DFT results

At the DFT (PBEsol) level, MnPt4Co3Ni (space group Imm2) shows a magnetic moment per atom of 1.13 μB per atom.

At the HSEsol level, a (100)-oriented slab of Fe3Ir8 (about 8 Å thick ({510} on the underlying cubic axes), with Pt for the outermost Ir) shows a magnetic moment per atom of 1.09 μB per atom.

At the r2SCAN meta-GGA level, the (11-20) rhombohedral vanadium monoxide surface (space group R-3m) (9.2 Å film) (remark: doubtful) shows a magnetic moment per atom of 0.64 μB per atom.

According to HSE06 hybrid DFT, the (010) monoclinic O7Sc2V2 surface (space group C2/m) (8.9 Å film) has a magnetic moment per atom of 0.18 μB per atom.